Simulation summary

GGA-PBEsol predicts that the (10$\bar{1}$0) Y$_3$Se$_2$ surface (R$\bar{3}$c, no. 167) (7.9 Å thick film) has a work function of 3.13 eV.
r²SCAN predicts that the (110) surface of Ca3Pd2As4 (C2/m) (8.1 Å film) has a work function of 3.66 eV.